Crystal & Symmetry & Case & Functional & Remark & Result \\
\hline
La$_{2}$AsSe & I4$_{1}$/amd & (001) surface, film 6.1 angstroms in thickness & HSE06 hybrid DFT & doubtful & WF 2.65 eV \\
Ga$_{3}$Al$_{5}$P$_{7}$As & R3m & neutral gallium self-interstitial (Ga$_\text{i}$), pure-element reservoirs, 48-atom supercell & r2SCAN meta-GGA & - & ΔE$_{f}$ 3.80 eV \\
Ta$_{5}$Mo$_{2}$ & R-3m & (0001) surface, film 6.5 angstroms in thickness & HISS & - & calculated energy band gap 0.00 eV \\
Sr2ScZrO6 & C2/m & F substituting for O (3-fold site), 1 in 18 & GGA-PBEsol & - & average DOS within approximately ±0.4 eV of the Fermi level 0.726 states/eV per atom \\
La$_{2}$Au$_{2}$Ga & P4/mbm & (100) surface, film 3.9 angstroms in thickness & TASK & - & WF 2.96 eV \\
La$_{2}$AgCu & Pmn2$_{1}$ & - & GGA-PBEsol & - & lowest Γ-point phonon frequency excluding acoustic modes (imaginary reported as negative) 40.69 cm⁻¹ \\
Ta$_{2}$Nb & I4/mmm & (100) surface, film 6.6 angstroms in thickness & r2SCAN meta-GGA & - & mean nearest-neighbor separation 2.771 Å; film thickness measured between the outermost atomic centers 4.895 Å; smallest interatomic separation 2.737 Å \\
Sn2HfF8 & - & Ga substituting for Sn in a sheet, 1 in 8 & HSE06 hybrid DFT & - & unit-cell edge length a 7.464 Å; unit-cell parameter b 9.720 Å; thickness d from the bottommost to the topmost atom 3.222 Å; ⟨d⟩ from the doped site to its 5 NNs 2.054 Å; change in the in-plane area per atom -1.430 % \\